First-principles data

formula; space group; case; theory; remark; isotropic ⁷³Ge hyperfine constant [MHz]; b(⁷³Ge) (hyperfine tensor with A∥ = a + 2b) [MHz]
diamond-cubic Ge; Fd-3m; Au on Ge's site, at the measured lattice, charge 0, spin 1/2, about Cs symmetry, nucleus: Ge with 4 Ge at 2.44 to 2.45 Å, 2.44 Å from the atom with the most spin, mean of 2 alike; r2SCAN on HSE06 geometries; "sensitive to the k-mesh; rough, as it's sensitive to the k-mesh; the isotropic part lacks core polarization"; -8.33; -2.24
α-quartz germanium dioxide; #152; Al_Ge, charge +1, spin 1, about C2 symmetry, nucleus: Ge with 4 O at 1.71 to 1.86 Å, 1.86 Å from the atom with the most spin, mean of 2 alike; HSE; the isotropic part lacks core polarization; 5.78; 0.18